At the r2SCAN+U level, Mg2VO3 (P-3m1) shows an energy lowering from the most stable collinear to a spiral spin structure of 9.7 meV per magnetic atom, a twist rate of the spin spiral of 805 ° per nm, a spin-spiral period length 2π/q of 4 Å and a canting angle from collinear alignment of the spin spiral's closest spins that rotate relative to each other of 60 deg.